Ag2Ga2SeS3 in #5 was studied in r2SCAN, where its phonon free energy F_ph(50 K) equals 32 meV/atom, its phonon free energy F_ph(100 K) equals 27 meV/atom, its phonon free energy F_ph(200 K) equals 5 meV/atom, its phonon free energy F_ph(298 K) equals -28 meV/atom, its phonon free energy F_ph(600 K) equals -169 meV/atom and its phonon free energy F_ph(1000 K) equals -416 meV/atom.